Calculated properties

Formula & System & Method & Remark & Result \\
\hline
amorphous In2O3 & reaction In-O + HCl → In-Cl + H-O of one molecule with one In-O bond, at one 2.21 Å bond picked for a low transition state, with the attacked In bonded to 5 O, and the leaving O to 4 In at angles of 91°, 97° and 155° to the bond, in the product & r²SCAN+rVV10 & a learned potential made the glass; other bonds change too; the molecule falls apart with no barrier & leaving-group distance d(In–O_lg) at the attacked In 4.61 Å; interatomic distance from the attacked In center to the Cl of the reacting molecule 2.68 Å; d(Cl_molecule–H_transferred) 3.76 Å; r(leaving O···transferred H) 0.98 Å \\
amorphous-phase InGaZnO$_{4}$ & reaction In-O + NH3 → In-NH2 + H-O of one molecule with one In-O bond, representative In–O bond of 2.14 Å, attacked In 6-coordinated by O, leaving O bonded to 1 Ga and 2 In at 120° and 131° to the bond, product state & r²SCAN+rVV10 & a learned potential made the glass; other bonds change too & leaving-group distance d(In–O_lg) at the attacked In 3.11 Å; interatomic distance from the attacked In center to the N of the reacting molecule 2.17 Å; d(N_molecule–H_transferred) 2.47 Å; r(leaving O···transferred H) 0.98 Å \\